DFT results

Calculations on rutile TiO2 ((100) film at -1% biaxial strain, space group Pnnm) with r2SCAN+rVV10 (remark: not checked against measurements) yield an O contribution to the valence band maximum of 0.96 and a Ti character of the CBM of 0.96.